First-principles data

an extra Be atom in amorphous SiO2, charge 0, mean over cells' lowest sites | DFT-r2SCAN (remark: this method missed its lab check; a learned potential made the glass) | distance from Be to its nearest neighbor: 1.47 Å